DFT results

We ran r²SCAN on a substitutional chromium impurity at the silicon site (Cr_Si) in 4H-silicon carbide (in its lowest form at each charge) (remark: its two charges lie on unlike sites or axes; one charge would lose its carrier to a band; not checked against measurements) and found that its (0/+) defect level above the top of the valence band is -0.02 eV, its rate of change with pressure of E_T − E_V for the (+1/0) level is 10 meV/GPa and its pressure coefficient of E_C − ε(+1/0) is -7 meV/GPa. As measured, SiC (4H, P63mc) has a defect level below the conduction band of 0.74 eV (for Cr, donor, deeper level).